We ran r2SCAN+rVV10 on TlNdS2 (Fd-3m, #227) and found that its formation energy is -1.7 eV per atom.
When Li3Lu2Te4 (R-3m, #166) is calculated with r2SCAN+rVV10, for the best-conducting or the mean polarisation, the energy of the lowest plasmon for the best-conducting or the mean polarisation is 1.28 eV.
When NaOsO3 (Cmcm, #63) is calculated with r2SCAN meta-GGA, the formation energy is -1.4 eV per atom.
We ran r2SCAN meta-GGA on CsMg2InBr6 (P-6m2, #187) and found that its formation energy is -1.6 eV per atom.